Relaxed structures from a DFT study of the aqueous cleavage of the Si-N bond of Si(OSiH3)3-NHSiH3 (a cluster model of silicon oxynitride) by HO2⁻ (keeping its O-O bond); 3 further explicit waters

They can include metastable forms and fragments. Learned potentials proposed many of the starting structures.

The reactants' complex (20 H, 1 N, 8 O and 5 Si atoms, charge -1, singlet), relaxed in B3LYP-D4 in a continuum of water:
34
pbc="F F F"
Si 0.174 1.445 3.678
O -0.063 1.333 2.055
Si 0.117 0.61 0.614
O 1.676 0.174 0.395
Si 2.907 -0.617 1.173
O -0.727 -0.799 0.589
Si -2.279 -1.271 0.945
N -0.434 1.704 -0.547
Si -0.914 3.346 -0.294
O 0.634 -2.773 -1.948
O 0.791 -2.992 -0.506
O 1.871 -0.566 -2.513
O -0.6 0.483 -3.26
O -1.756 -1.911 -2.446
H 0.118 2.874 4.056
H -0.889 0.692 4.384
H 1.5 0.879 4.026
H 3.723 0.376 1.909
H 2.346 -1.603 2.127
H 3.733 -1.293 0.151
H -2.377 -2.719 0.674
H -2.541 -1.005 2.38
H -3.246 -0.511 0.121
H -0.54 1.345 -1.509
H -1.199 3.938 -1.623
H -2.134 3.462 0.549
H 0.156 4.132 0.373
H 0.294 -2.248 -0.112
H 1.988 -0.123 -1.657
H 1.42 -1.453 -2.273
H -2.113 -2.469 -3.151
H 0.327 0.189 -3.097
H -1.124 -0.322 -3.032
H -0.837 -2.304 -2.23

The products' complex (20 H, 1 N, 8 O and 5 Si atoms, charge -1, singlet), relaxed in B3LYP-D4 in a continuum of water:
34
pbc="F F F"
Si -3.191 -0.322 -0.096
O -2.195 0.934 -0.398
Si -0.657 1.382 0.335
O 0.134 1.116 -1.136
Si -0.569 0.832 -2.61
O -0.782 0.116 1.439
Si -0.65 -0.12 3.057
N 0.843 -2.262 0.294
Si 1.034 -2.744 -1.363
O 0.906 1.731 1.168
O 1.625 2.88 0.65
O 2.761 -0.332 1.157
O 2.912 1.187 -1.187
O -1.201 2.925 0.692
H -4.31 -0.255 -1.074
H -2.526 -1.641 -0.261
H -3.779 -0.268 1.269
H -1.259 -0.477 -2.679
H 0.559 0.804 -3.576
H -1.492 1.918 -3.012
H 0.716 -0.558 3.431
H -1.607 -1.188 3.437
H -0.984 1.121 3.799
H 0.102 -1.587 0.501
H 2.116 -3.758 -1.408
H 1.424 -1.558 -2.158
H -0.183 -3.332 -1.988
H 2.228 2.459 -0.007
H 3.094 0.555 -0.456
H 2.19 -1.087 0.867
H 1.944 1.079 -1.317
H 0.786 -3.021 0.975
H -2.101 3.072 0.371
H 2.111 0.398 1.283

An intermediate (20 H, 1 N, 8 O and 5 Si atoms, charge -1, singlet), relaxed in B3LYP-D4 in a continuum of water:
34
pbc="F F F"
Si 1.312 -2.602 0.088
O 0.694 -1.101 0.352
Si -0.502 -0.132 -0.344
O -0.22 1.542 -0.361
Si -0.953 2.698 0.572
O -1.382 0 1.166
Si -1.208 -0.65 2.65
N -1.889 -0.799 -1.126
Si -3.429 -1.062 -0.397
O 0.504 -0.257 -1.87
O 0.033 0.63 -2.916
O 3.139 0.081 -2.231
O 2.588 0.652 1.683
O 2.516 2.274 -0.638
H 2.572 -2.522 -0.691
H 0.336 -3.444 -0.646
H 1.605 -3.218 1.404
H -2.428 2.651 0.461
H -0.481 3.997 0.027
H -0.545 2.623 1.994
H -1.116 -2.134 2.61
H -2.401 -0.284 3.456
H -0.002 -0.136 3.35
H -1.806 -1.035 -2.112
H -3.405 -2.019 0.74
H -4.102 0.175 0.078
H -4.3 -1.658 -1.449
H 0.015 1.491 -2.452
H 2.181 -0.133 -2.071
H 3.631 -0.593 -1.737
H 1.928 0.016 1.351
H 2.669 1.29 0.94
H 1.557 2.077 -0.65
H 2.891 1.58 -1.226

An intermediate (20 H, 1 N, 8 O and 5 Si atoms, charge -1, singlet), relaxed in B3LYP-D4 in a continuum of water:
34
pbc="F F F"
Si -2.642 -1.721 -0.97
O -1.337 -0.784 -1.255
Si -0.08 -0.044 -0.327
O -0.489 1.496 -0.869
Si -1.474 1.899 -2.14
O 1.146 -0.826 -1.143
Si 1.162 -1.955 -2.341
N 1.322 0.8 0.769
Si 3.016 0.65 0.229
O -0.75 -0.733 1.066
O -0.047 -0.691 2.348
O 1.53 -2.795 2.019
O -1.068 3.248 1.374
O -1.327 1.343 3.363
H -3.633 -1.052 -0.087
H -2.279 -3.028 -0.364
H -3.297 -1.986 -2.277
H -1.037 1.244 -3.395
H -2.897 1.587 -1.872
H -1.339 3.369 -2.296
H 0.597 -1.418 -3.602
H 2.585 -2.308 -2.565
H 0.421 -3.178 -1.951
H 1.135 0.309 1.685
H 3.821 1.523 1.121
H 3.155 1.14 -1.156
H 3.465 -0.744 0.393
H -0.811 0.538 3.027
H 2.058 -2.563 1.241
H 0.936 -1.998 2.168
H -0.881 2.713 0.58
H 1.085 1.782 0.943
H -1.16 2.581 2.097
H -0.886 1.603 4.185
